DFT results

Within r²SCAN+rVV10, a surface Si atom (bonded to 3 Si, and to O of the adsorbate; 0.1 Å above the adsorbate-free surface's top heavy atom) beside reacted hexafluoroacetylacetone (enol) (turned into C5H3F6O2 (with H from the slab, on Si)) on Si(110), with one H on each top Si atom (coverage 0.80 per nm²) (remark: other products may be lower) is found to have a shortest bond length Si-Si of 2.35 Å, a longest bond length Si-Si of 2.37 Å and a bond length Si-O (to the adsorbate) of 1.70 Å.